DFT results

crystal, space group, theory, ρ [g cm⁻³], atomization energy per atom [eV per atom], measured
monoclinic Al2TiO5, No. 15, DFT-r2SCAN, 4.02, 6.52, "Al2TiO5 (tielite (pseudobrookite type), Cmcm): density 3.73 g/cm³"